SrScAgTe3 (Cmcm); r²SCAN; electron effective mass: 0.68 m₀
Cs2AsP2 (C2/m); PBEsol; electron effective mass: 0.54 m₀
Mg2Sc2MnS6 (C2/m); PBEsol (remark: doubtful: the gap is so narrow that the bands may be inverted); electron effective mass: 0.53 m₀
BaSrBi4O8 (Cm); EV93; electron effective mass: 0.47 m₀
CsTiTe2 (C2/c); r2SCAN+rVV10 (remark: doubtful); electron effective mass: 1.75 m₀
CsNa2F3 (Immm); SOGGA; electron effective mass: 0.50 m₀
Sb4Se5S, sheet; r2SCAN+D4; electron effective mass: 0.16 m₀
barium aluminate (BaAl2O4) (P21/m); r²SCAN (remark: doubtful); electron effective mass: 1.48 m₀
InSbSSe2 (P3m1), sheet, 1 ML; revTPSS; electron effective mass: 0.16 m₀
BiSbSe3 (Pmn21), sheet, 2 monolayers; LDA; electron effective mass: 0.17 m₀
Ag4SnSiS2Te4 (Cm); r²SCAN (remark: doubtful: the gap is so narrow that the bands may be inverted); electron effective mass: 0.13 m₀
K3Ag5F8 (Amm2); r²SCAN; electron effective mass: 0.47 m₀
Lu3TeSe2H3 (R32); r2SCAN+rVV10; electron effective mass: 0.24 m₀
hexagonal La2O3 (P-3m1); HSE06; electron effective mass: 1.02 m₀
CdHgZn2Se4 (Pm); mTASK; electron effective mass: 0.14 m₀
MgAg2TiSe4 (I-4); PBEsol (remark: doubtful); electron effective mass: 0.97 m₀
AlCl3 (R-3), sheet, 3 layers; rVV10 (remark: doubtful: the result may have an error that comes from the set-up or the analysis); electron effective mass: 0.74 m₀
CaSnTeO6 (P312); r²SCAN; electron effective mass: 0.42 m₀
Ca5MgTe6 (C2/m); HSE06 (remark: doubtful); electron effective mass: 0.35 m₀
Zn5SeTe4 (I-4m2); r²SCAN; electron effective mass: 0.12 m₀
AgAl2In3Se8 (P-4); PBEsol; electron effective mass: 0.12 m₀
Mg3HgSe4 (Cm); PBEsol; electron effective mass: 0.10 m₀
lead(II) oxide (PbO) (Pnma), sheet, 2 monolayers; LAK; electron effective mass: 0.32 m₀
Sn3S4Se2 (C2/m); GLLB-SC (remark: doubtful); electron effective mass: 0.40 m₀